First-principles data

| Crystal | Case | Method | Remark | Segregation energy from the same sort of site in bulk TiSi2 (negative if bound) (most stable site) [eV] |
|---|---|---|---|---|
| substitutional B on Si sites at the (131) twin boundary in C54 TiSi2 | 1.37 solute atoms nm⁻², cell setting with a shortest and c longest | DFT (PBEsol) | not checked against measurements | -0.85 |